DFT results

Crystal & System & Functional & Remark & ¹⁷O QCC (C_Q) [MHz] \\
\hline
InGaZnO4 (amorphous) & O atom (bonded to 3 In and 1 Ga at 2.04 to 2.17 Å), defect-free, melt-quenched sample 6 & LAK on r2SCAN geometries & such values missed their lab check; a learned potential made the glass & 1.87 \\